a free-standing (100) film of 7 cation layers cut from tetragonal (P42/nmc) Hf0.5Zr0.5O2, indexed on a 3.6 × 3.6 × 5.2 Å cell, Hf and Zr in alternate planes, bare
functional: r²SCAN+rVV10
remark: not checked against measurements; the film left that phase as it relaxed, and what it became depends on the search; the k-mesh can miss a band edge
mean ionization potential (IP) of the top and bottom surfaces: 5.67 eV
E_vac − E_CBM averaged over both faces: 1.83 eV
computed band gap E_g (counting any surface states): 3.84 eV

free-standing (111) slab of polar orthorhombic (Pca21) HfO2 with 3 cation layers, polar direction c, 45 Å² surface cell with 1 H⁺ attached to the negative face and 1 OH⁻ to the positive face
functional: r²SCAN+rVV10
remark: the same calculation in HSE06 missed its lab check; sensitive to the arrangement of H; the k-mesh can miss a band edge
depth of the bulk valence band maximum below the vacuum level of the positive polar face: 7.03 eV
ionization energy from the bulk VBM at the negative polar surface: 6.65 eV

free-standing (111) slab of polar orthorhombic (Pca21) ZrO2 with 5 cation layers, polar axis: c, cell: 1x2 (92 Å²), positive face: F⁻ added, negative face: F replaces O, 1 of each per cell
functional: one-shot HSE06 on r²SCAN+rVV10 orbitals and geometries
remark: this method missed its lab check; the k-mesh can miss a band edge
depth of the bulk valence band maximum below the vacuum level of the positive polar face: 7.90 eV
ionization energy from the bulk VBM at the negative polar surface: 8.43 eV